{"formula": "Ga₂TeSe", "sg": "R3m", "xc": "PBE+D3(BJ)", "V/N [Å³/atom]": 27.2}
{"formula": "CdMg₄S₄Te", "sg": "R3m", "case": "biaxial ε∥ = +2%, (0001) plane", "xc": "PET-OMAD-S+D3(BJ) (machine-learned potential)", "E_strained − E_unstrained [meV atom⁻¹]": 4.917, "mean in-plane normal stress in the tension-positive convention [GPa]": 1.626}
{"formula": "sinoite (disilicon dinitride oxide)", "case": "-2% axial strain in the [100] direction", "xc": "PBE", "electron effective mass [m_e]": 0.46}
{"formula": "PbGe", "sg": "P63mc", "case": "-0.75% biaxial strain in the (11-20) plane", "xc": "PBEsol", "computed VBM–CBM gap [eV]": 0.00}
{"formula": "InAlO3", "sg": "R3c", "case": "-0.5% biaxial strain in the (10-10) plane", "xc": "SevenNet-0 (machine-learned potential)", "V/N [Å³/atom]": 10.5}
{"formula": "ScInN₂", "sg": "P3m1", "xc": "PBE", "ΔHf [eV atom⁻¹]": -0.78}
{"formula": "PdNi3Ge2Si2", "sg": "Pm", "case": "+2.4% biaxial strain in the (100) plane", "xc": "LDA", "N(E) within ~0.2 eV of EF [states/eV per atom]": 0.315, "mean in-plane normal stress in the tension-positive convention [GPa]": 4.880}
{"formula": "Gd3Hg4Ge", "sg": "I4/mcm", "xc": "PBE+U", "largest local magnetic moment (spin contribution) [Bohr magnetons]": 7.000}
{"formula": "CdHgPCl", "sg": "Pmm2", "case": "biaxial ε∥ = +2.4%, (010) plane", "xc": "PBE", "V/N [Å³/atom]": 30.8}
{"formula": "TaVS₅", "sg": "Pm", "xc": "SCAN", "remark": "doubtful: it includes the strain energy of another functional's geometry", "ΔHf [eV atom⁻¹]": -0.60}
{"formula": "β-nickel monoaluminide", "case": "biaxial ε∥ = -0.75%, (001) plane", "xc": "PBEsol", "remark": "without LO-TO splitting", "highest Γ-point phonon frequency [cm⁻¹]": 306}
{"formula": "Al₂TeSe", "sg": "R3m", "xc": "PBE+D3(BJ)", "computed VBM–CBM gap [eV]": 0.98}